an isolated pair of neutral Co and Ta atoms, lowest electronic state found, head-on collision, by centre-of-mass energy
functional: scalar-relativistic LDA
remark: not checked against measurements; lacks spin-orbit coupling, which matters here
r_min(E = 1 eV): 1.507 Å
r_min(E = 3 eV): 1.467 Å
r_min(E = 10 eV): 1.374 Å
r_min(E = 30 eV): 1.234 Å
r_min(E = 100 eV): 1.034 Å

free pair of neutral carbon and rubidium atoms, lowest electronic state found, head-on collision, by centre-of-mass energy
functional: scalar-relativistic Hartree-Fock
remark: not checked against measurements
r_min(E = 1 eV): 1.971 Å
r_min(E = 3 eV): 1.796 Å
r_min(E = 10 eV): 1.400 Å
r_min(E = 30 eV): 1.107 Å
r_min(E = 100 eV): 0.840 Å
r_min(E = 300 eV): 0.601 Å

free pair of neutral chlorine and rhodium atoms, lowest electronic state found, head-on collision, by centre-of-mass energy
functional: scalar-relativistic CCSD(T)
remark: not checked against measurements
r_min(E = 1000 eV): 0.557 Å
r_min(E = 3000 eV): 0.3815 Å

free pair of neutral boron and argon atoms, lowest electronic state found, head-on collision, by centre-of-mass energy
functional: scalar-relativistic CCSD(T)
remark: not checked against measurements
r_min(E = 1 eV): 2.008 Å
r_min(E = 3 eV): 1.595 Å
r_min(E = 10 eV): 1.247 Å
r_min(E = 30 eV): 0.996 Å
r_min(E = 100 eV): 0.733 Å
r_min(E = 300 eV): 0.4831 Å

free pair of neutral calcium and molybdenum atoms, lowest electronic state found, head-on collision, by centre-of-mass energy
functional: scalar-relativistic Hartree-Fock
remark: not checked against measurements
r_min(E = 1 eV): 2.657 Å
r_min(E = 3 eV): 2.242 Å
r_min(E = 10 eV): 1.723 Å
r_min(E = 30 eV): 1.378 Å
r_min(E = 100 eV): 1.060 Å
r_min(E = 300 eV): 0.813 Å

an isolated pair of neutral Ca and Tl atoms, lowest electronic state found, head-on collision, by centre-of-mass energy
functional: scalar-relativistic MP2
remark: not checked against measurements
r_min(E = 300 eV): 0.885 Å
r_min(E = 1000 eV): 0.643 Å
r_min(E = 3000 eV): 0.4522 Å

free pair of neutral bromine and iridium atoms, lowest electronic state found, head-on collision, by centre-of-mass energy
functional: scalar-relativistic MP2
remark: not checked against measurements; lacks spin-orbit coupling, which matters here
r_min(E = 1 eV): 1.789 Å
r_min(E = 3 eV): 1.722 Å
r_min(E = 10 eV): 1.585 Å
r_min(E = 30 eV): 1.401 Å
r_min(E = 100 eV): 1.160 Å

free pair of neutral vanadium and zirconium atoms, lowest electronic state found, head-on collision, by centre-of-mass energy
functional: scalar-relativistic ωB97M-V
remark: not checked against measurements
r_min(E = 1000 eV): 0.577 Å
r_min(E = 3000 eV): 0.3976 Å

free pair of neutral nitrogen and lead atoms, lowest electronic state found, head-on collision, by centre-of-mass energy
functional: scalar-relativistic r2SCAN
remark: not checked against measurements; lacks spin-orbit coupling, which matters here
r_min(E = 1 eV): 1.572 Å
r_min(E = 3 eV): 1.503 Å
r_min(E = 10 eV): 1.362 Å
r_min(E = 30 eV): 1.174 Å
r_min(E = 100 eV): 0.927 Å
r_min(E = 300 eV): 0.702 Å

free pair of neutral sodium and manganese atoms, lowest electronic state found, head-on collision, by centre-of-mass energy
functional: scalar-relativistic PBE0
remark: not checked against measurements
r_min(E = 1000 eV): 0.4134 Å
r_min(E = 3000 eV): 0.2655 Å

an isolated pair of neutral Na and Ni atoms, lowest electronic state found, head-on collision, by centre-of-mass energy
functional: scalar-relativistic r2SCAN
remark: not checked against measurements
r_min(E = 1 eV): 1.748 Å
r_min(E = 3 eV): 1.570 Å
r_min(E = 10 eV): 1.313 Å
r_min(E = 30 eV): 1.089 Å
r_min(E = 100 eV): 0.850 Å
r_min(E = 300 eV): 0.624 Å

free pair of neutral selenium and silver atoms, lowest electronic state found, head-on collision, by centre-of-mass energy
functional: scalar-relativistic Hartree-Fock
remark: not checked against measurements
r_min(E = 1 eV): 2.003 Å
r_min(E = 3 eV): 1.868 Å
r_min(E = 10 eV): 1.642 Å
r_min(E = 30 eV): 1.397 Å
r_min(E = 100 eV): 1.126 Å
r_min(E = 300 eV): 0.897 Å

free pair of neutral argon and tungsten atoms, lowest electronic state found, head-on collision, by centre-of-mass energy
functional: scalar-relativistic Hartree-Fock
remark: not checked against measurements
r_min(E = 300 eV): 0.841 Å
r_min(E = 1000 eV): 0.599 Å
r_min(E = 3000 eV): 0.4241 Å

free pair of neutral scandium and iron atoms, lowest electronic state found, head-on collision, by centre-of-mass energy
functional: scalar-relativistic r2SCAN
remark: not checked against measurements
r_min(E = 1 eV): 1.441 Å
r_min(E = 3 eV): 1.373 Å
r_min(E = 10 eV): 1.251 Å
r_min(E = 30 eV): 1.093 Å
r_min(E = 100 eV): 0.879 Å
r_min(E = 300 eV): 0.689 Å

free pair of neutral boron and rhenium atoms, lowest electronic state found, head-on collision, by centre-of-mass energy
functional: scalar-relativistic ωB97M-V
remark: not checked against measurements
r_min(E = 1000 eV): 0.4169 Å
r_min(E = 3000 eV): 0.2723 Å

free pair of neutral zirconium and osmium atoms, lowest electronic state found, head-on collision, by centre-of-mass energy
functional: scalar-relativistic MP2
remark: not checked against measurements; lacks spin-orbit coupling, which matters here
r_min(E = 100 eV): 1.151 Å